First-principles data

Within DFT (PBEsol), AsGa2P in P3m1 is found to have a single-crystal elastic constant C33 of 170.6 GPa, a single-crystal elastic constant C44 of 38.17 GPa, a Poisson's ratio (Voigt–Reuss–Hill average) of 0.244, a calculated Vickers hardness (empirical relation) of 7.122 GPa, a polycrystalline longitudinal sound velocity of 5.402 km/s and a polycrystalline shear wave velocity of 3.143 km/s.